Sb5Sr3 (P-1); r²SCAN+rVV10; V/N 33.1 Å³/atom
C2Hf3Sn (P6_3/mmc); r2SCAN meta-GGA; shear modulus of elasticity 119 GPa; tensile modulus 290 GPa; Poisson ratio 0.22; crystallographic density D_x 11.9 g/cm^3; bulk modulus under hydrostatic loading 170 GPa; universal anisotropy index (5G_V/G_R + K_V/K_R − 6) 0.01 [expt.: density = 12.3 g/cm³ (theoretical density from lattice parameters)]
YPt2Ge (Cmcm); r2SCAN meta-GGA; unscreened Drude plasma frequency ħω_p 3.68 eV; smallest principal value of unscreened ħω_p 2.94 eV; lowest plasmon energy 15.98 eV; solar absorptance α_s (opaque) 50 %; T_vis of a 10 nm film 24 %; energy width ΔE of the hyperbolic window 0.00 eV
Na5SrTaP4 (Cc); r2SCAN meta-GGA; principal EFG component V_zz at the Sr site -5.17 ×10²¹ V/m²; asymmetry parameter of the electric field gradient at Sr 0.02; Sr quadrupolar coupling magnitude 38.1 MHz; position of the highest-frequency peak in the strontium NQR spectrum 6.35 MHz; principal EFG component V_zz at the Ta site -4.95 ×10²¹ V/m²; asymmetry parameter of the electric field gradient at Ta 0.36
CoIn4Sr (Pmma); r2SCAN meta-GGA; second-order elastic constant C44 44.0 GPa; second-order elastic constant C55 30.5 GPa; second-order elastic constant C66 43.6 GPa
InO4Rb2Sc (P-3m1); r2SCAN meta-GGA; m*_DOS (electrons) 0.56 mₑ; effective density of states in the conduction band at room temperature 1e+19 per cm³; energy separation to the next conduction band 1.68 eV; hole mass 4.2 mₑ; m*_DOS,h 11 mₑ; VB effective density of states at room temperature 9.1e+20 per cm³
Cu5Ga2Sc (P4/mmm); r2SCAN meta-GGA; 400–700 nm absorption cross section per volume of a sphere in water in the small-particle limit 17 μm²/μm³; 700–1350 nm absorption cross section per volume of a sphere in water in the small-particle limit 4.7 μm²/μm³
Li2CdCl4 (Imma); r2SCAN meta-GGA; closest Li–Cl contact distance 2.38 Å; closest Cd–Cl contact distance 2.59 Å